With PBEsol, we obtain for wurtzite AlN co-doped with Ca (25% of cation sites) and Sn (25% of cation sites) (zero external stress, random alloy modelled by one Al<sub>24</sub>Ca<sub>12</sub>Sn<sub>12</sub>N<sub>48</sub> SQS, no domain walls) (remark: not checked against measurements; the gap is narrow, which makes responses unsure) a piezoelectric stress constant e33 of 1.62 C/m2, a piezoelectric stress constant e31 of -0.62 C/m2, a piezoelectric stress constant e15 of -0.39 C/m2 and a substrate-clamped piezoelectric coefficient (e<sub>31</sub>,f) of -1.38 C/m2.

With HSE06+D3(BJ), we obtain for an interstitial O atom close to the interface of amorphous HfO<sub>2</sub> with single-layer WSe<sub>2</sub> (0.2 Å into the monolayer WSe2 from interface 1, bonded to 1 Hf + 1 Se at charge 0, bonded to 3 Hf at charge -2, Fermi level at the VBM of monolayer WSe2, against O2 molecules) (remark: one site in one model; the defect moves or rebonds away from this site; its depth differs with its charge; not checked against measurements) a formation energy for a defect charge of -2 of -0.93 eV.